Calculated properties

La3Rh3SnSb2 (Amm2) / r2SCAN / density of states within about 0.4 eV of the Fermi level: 0.319 states/eV per atom
In2Ga3Sb5 (R3m, #160) / RPBE+D3 (remark: doubtful) / density of states within about 0.4 eV of the Fermi level: 0.038 states/eV per atom
Ga4Ta2ScYAs4 (C222, #21) / PBE (remark: doubtful: it includes the strain energy of another functional's geometry) / formation energy: -0.36 eV per atom
tetragonal GeO2, point defect Bi(Ge), 1 in every 8 substituted / optB88-vdW (remark: doubtful: it includes the strain energy of another functional's geometry) / substitution energy: 4.01 eV
β-Si3N4 (P63/m), C substituting for N (site 1 of 2), 1 in 16 / PBE / net spin moment of the cell: 1 μB / largest spin moment on one atom: 0.688 μB
Al4AsP3 (P-43m, #215), neutral point defect V(Al), 32-atom supercell / SCAN / net spin moment of the cell: 3 μB / largest spin moment on one atom: 0.244 μB
VTi3O8 (P1, #1), neutral point defect v(O) (site 7 of 8), supercell size: 36 atoms, reference: pure elements / PBEsol / formation energy: 4.90 eV
AlGaO3, point defect Zn(Ga) in a sheet, 1 in every 7 substituted / MACE-MPA-0 (machine-learned potential) / substitution energy: 0.86 eV
D023 Al3Zr, (100) face, slab thickness = 10.0 Å / r2SCAN+D3(BJ) / surface energy: 2.08 J/m²
NiCoSi2 (Pmc2_1, #26), (010) face, slab thickness = 5.7 Å / rev-vdW-DF2 / work function: 4.60 eV
TaSiAs (P4/nmm, #129), neutral point defect V(Ta), supercell size: 24 atoms, reference: pure elements / PBE / formation energy: 3.12 eV
HfTi2CN2 (Imm2, #44), point defect Fe(Ti) (site 2 of 2), 1 in every 10 substituted / PBEsol / substitution energy: 4.07 eV